Simulation summary

compound & space group & system & functional & density of electronic states g(E) within roughly 0.2 eV on either side of the Fermi level [states/eV per atom] \\
\hline
hexagonal VIrPd & P6_3/mmc & at the lattice parameters of VIrCo & DFT (LDA) & 0.942 \\